WNbS2Se2, two-dimensional crystal | DFT (PBE) | E_form: -0.82 eV atom⁻¹
CsTlCl3 [Fm-3m], -1% uniaxial strain along [111] | r2SCAN meta-GGA | a: 11.17 angstrom | D_calc: 4.233 g/cm3 | mean NN distance: 2.903 angstrom | shortest Cl–neighbor distance in the first coordination shell: 2.607 angstrom | longest Cl–X distance (X = first-shell neighbor): 2.607 angstrom | mean ε_trans: 0.422 %
TiWZn6 [P4/mmm] | DFT-LDA | a: 3.774 angstrom | c: 7.619 angstrom | D_calc: 9.549 g/cm3 | mean NN distance: 2.668 angstrom | shortest Zn–neighbor distance in the first coordination shell: 2.668 angstrom | longest Zn–X distance (X = first-shell neighbor): 2.682 angstrom
La2RuAlO6 [P4/mmm], at p = 8 GPa | DFT (PBEsol) | relative volume change: -3.429 %